Calculated properties

* (022̄1) CoNi₅Pb₈Pd₃Zr₈ surface (space group R3m, #160): DFT-PBEsol γ_surf 1.79 J/m2
* (112̄0) BaMnO₃ surface (space group P6̄m2, #187): DFT-r2SCAN γ_surf 1.10 J/m2
* (101̄3) HfMn₄Nb surface (space group P6₃mc, #186): DFT-PBEsol γ_surf 3.09 J/m2
* (001) CrCs₄O₈Zn₃ surface (space group P4̄, #81), ISPIN = 1: DFT-r2SCAN γ_surf 0.31 J/m2